crystal  symmetry  experiment  theory  shear modulus μ [GPa]  Young modulus [GPa]  Poisson's ratio  volumetric mass density [g/cm3]  bulk modulus under hydrostatic loading [GPa]  universal anisotropy
La-Mg-Ru-Pd compound La2Mg4RuPd  Amm2, #38  -  DFT-r2SCAN  24.3  63.1  0.30  5.13  51.9  1.1
Y3GaSe6 (yttrium gallium selenide)  Cmc2_1, #36  -  r2SCAN+rVV10  28.5  73.7  0.29  5.22  59.6  0.45
Ti-Ta-Al compound Ti4TaAl3  P4/mmm, #123  -  DFT-r2SCAN  54.3  142  0.31  5.73  125  8.3
La-Co-In compound La5CoIn2  Pbam, #55  -  DFT-r2SCAN  14.8  39.5  0.34  6.45  39.0  1.5
Nb2CoIrSn2  Pm  -  DFT-r2SCAN  79.2  207  0.30  9.99  176  0.03
Ta2VS6 (tantalum vanadium sulfide)  Cm, #8  -  r2SCAN+rVV10  31.2  77.3  0.24  5.82  35.8  5.5
Cu5Sb (copper antimonide)  Cmmm, #65  Cu5Sb (horsfordite): density = 8.81 g/cm³  DFT-r2SCAN  41.7  113  0.36  9.11  130  0.54
Ca-Pt-Bi compound CaPtBi  Pnma, #62  -  DFT-r2SCAN  28.9  77.0  0.33  10.3  74.7  0.40
HgBeS2  Cm  -  DFT-r2SCAN  33.2  86.6  0.31  5.88  73.3  0.63
Rb2Li2ThTe4 (rubidium lithium thorium telluride)  C2/m, #12  -  r2SCAN+rVV10  14.4  36.1  0.26  5.00  24.9  0.30
Ba3CaSe4 (barium calcium selenide)  P4/mmm, #123  -  r2SCAN+rVV10  25.0  62.8  0.25  4.71  42.5  1.0
CaInTe2 (calcium indium telluride)  P4/mmm, #123  -  r2SCAN+rVV10  20.3  52.9  0.30  5.47  44.4  0.79
Sc-Au-Zn-Ga compound Sc4Au2ZnGa  R-3m, #166  -  DFT-r2SCAN  32.3  87.4  0.35  7.70  97.4  2.4
Ba2Eu3Si7 (barium europium silicide)  P-62m, #189  -  DFT-r2SCAN  34.0  84.2  0.24  5.06  53.7  0.01
Pt-Cu-In compound PtCuIn4  P4/mmm, #123  -  DFT-r2SCAN  34.1  90.3  0.33  9.29  86.1  0.03
MgAl2Te4 (magnesium aluminum telluride)  I-42m, #121  -  r2SCAN+rVV10  16.8  43.1  0.29  4.37  33.0  1.5
Sc-Ru-Sn compound Sc5Ru6Sn  Cmmm, #65  -  DFT-r2SCAN  68.4  180  0.31  8.08  161  0.14
BaZnAlF7 (barium zinc aluminum fluoride)  P2_1/c, #14  -  DFT-r2SCAN  29.6  78.1  0.32  4.76  68.9  1.0
In2SeS2  I4_1md, #109  -  r2SCAN+rVV10  12.4  31.0  0.25  4.10  20.4  0.77
BaV3O8  P-1  -  r2SCAN+U  35.0  85.9  0.23  4.34  48.6  2.1
TiCu3  Pmmn  -  DFT-r2SCAN  58.0  155  0.34  7.86  159  0.58
Ni2BiTe (nickel bismuth telluride)  P-6m2, #187  -  DFT-r2SCAN  41.6  110  0.33  10.1  105  0.00
Fe3AlSi2  P4/mmm  -  DFT-r2SCAN  154  383  0.24  6.58  247  0.01
Mo(SO4)2  P-1, #2  -  r2SCAN+U+rVV10  15.6  38.8  0.24  3.37  17.6  5.5